Calculated properties

Compound & Space group & Case & Functional & Remark & Surface energy γ [J m⁻²] \\
\hline
Ni3Sb2As2 & P21/c & (010) surface, 9.5 Å film & HSE06 & doubtful: it includes the strain energy of another functional's geometry & 0.81 \\